AM05 run on Sr2BaIn in P4mm, #99 (remark: doubtful: it relaxed to a cell whose proportions differ from the given one's by over 8%) finished: D(E) averaged from about 0.2 eV below to about 0.2 eV above EF = 0.883 states/eV per atom, Fermi-surface average of vF = 2.918 10⁵ m/s